1. Zr3Co3Zn2Hg in Amm2, -1.5% biaxial strain in the (001) plane: PBEsol volume 15.3 Å³/atom
2. GaNaTe₂ in R-3m, No. 166, at the lattice parameters of NaScTe₂: LDA mean Fermi velocity 3.843 10⁵ m/s
3. PbSn4MgSe6 in P2/m: PBEsol energy of formation -0.57 eV/atom
4. Co₂GeSiTi₂ in Pm, No. 6, Pm-ordered, unlike-pair fraction 42%: PBEsol volume 13.0 Å³/atom
5. Ba₂OsP₂ in I4/mmm, No. 139: PET-OMat-S (machine-learned potential) volume 31.9 Å³/atom
6. FHNiO in R3m, No. 160, ↑↑↓↓: PBEsol net moment 0.00 μB/atom
7. La₂STe₂ in R-3m, No. 166, biaxially strained by -1.5% in the (0001) plane: HSE06+D3 volume 35.0 Å³/atom
8. Hf2SnS2Se4 in P3m1, at 3 GPa: HSE06+D3 mean electron mass 0.41 m_e
9. CPbZr₃ in Cmcm, No. 63: MACE-MPA-0 (machine-learned potential) shear modulus (Hill average) 57.65 GPa, Young's modulus (Hill average) 150.3 GPa, Poisson's ratio (Hill average) 0.304, longitudinal speed of sound in a polycrystal 4.909 km/s, transverse speed of sound in a polycrystal 2.606 km/s, elastic Debye temperature 323.4 K
10. Al2B4N3As3 in Amm2: BEEF-vdW computed smallest direct gap 0.936 eV
11. GaTiZnZr in I-4m2, No. 119, biaxially strained by -1.2% in the (001) plane: PBEsol+DMFT largest lasting moment of a d shell in the paramagnet 0.308 μB, largest instantaneous moment of a d shell 1.679 μB, mass enhancement of the quasiparticles 1.191
12. MgLi2SiS2Se2 in Pm, Pm order with 58% unlike pairs: HSE06 computed band gap 3.79 eV
13. FeHfInRh in F-43m, No. 216, at the lattice parameters of HfFeRhAl: r2SCAN-L density of states within about 0.2 eV of the Fermi level 0.163 states/eV per atom, mean Fermi velocity 2.933 10⁵ m/s, largest spin moment on one atom 0.046 μB
14. Cu₅Pd in P-62m, No. 189: r2SCAN density 9.692 g/cm³, mean distance to the nearest neighbour 2.557 Å, lattice constant a 4.466 Å, lattice constant c 4.206 Å, mean distance from the Pd site to its 12 nearest neighbours 2.590 Å
15. Au4Ga3Pb3 in P3m1: PET-OMAD-S (machine-learned potential) bulk modulus 71 GPa
16. CaIrInSn in Cmc21, at 2 GPa: PET-MAD-S 1.6 (machine-learned potential) shear modulus (Hill average) 30.93 GPa, Young's modulus (Hill average) 82.41 GPa, Poisson's ratio (Hill average) 0.332, longitudinal speed of sound in a polycrystal 3.723 km/s, transverse speed of sound in a polycrystal 1.866 km/s, elastic Debye temperature 223.2 K
17. N₄Sc₂Ti₃ in P-3m1, No. 164, biaxially strained by -1% in the (0001) plane: MACE-MPA-0 (machine-learned potential) volume 11.2 Å³/atom
18. Ga4Al2AsSb5 in C2: PBEsol energy of formation -0.16 eV/atom
19. B₂Cu₂S₃Se in Pc, No. 7, +3% strain applied along the [100] axis: mBJ computed smallest direct gap 2.224 eV
20. BiFS in P3m1, No. 156: rev-vdW-DF2 computed smallest direct gap 1.550 eV
21. AsMnORh in Pmmn, No. 59, 90-degree spiral spin configuration: LDA net moment 0.00 μB/atom
22. Co₂IrW in Cmcm, No. 63, biaxially strained by +1.6% in the (010) plane: PBEsol lattice constant a 5.377 Å, lattice constant b 8.844 Å, lattice constant c 4.217 Å, density 16.36 g/cm³, mean distance to the nearest neighbour 2.520 Å, shortest distance from W to its first shell of neighbours 2.519 Å
23. AsNNbTa in Cm, No. 8: PET-MAD-S 1.6 (machine-learned potential) lowest optical phonon at the zone centre (negative if imaginary) 125.7 cm⁻¹
24. URh2Si2 in Fmmm: LDA net moment 0.00 μB/atom